First-principles data

* TaFe2 (space group P63/mmc): r²SCAN+D4 spin moment per Ta atom 0.26 Bohr magnetons, spin moment per Fe atom 2.53 Bohr magnetons